Crystal; Symmetry; Theory; Result
Sr3Au2Zn4; #12; DFT (r2SCAN); "strontium 4d density of states at the Fermi energy per eV per strontium atom 0.80; gold 5d density of states at the Fermi energy per eV per gold atom 0.048; zinc 3d density of states at the Fermi energy per eV per zinc atom 0.005"
TlPuO4; #14; r2SCAN shifted to the HSE06 gap; "n_∞ 2.28; electronic dielectric constant 5.20; index of refraction at 589 nm 2.42; long-wavelength Δn 0.184; optical birefringence at 589 nm 0.203; Abbe number (ν_d) 11"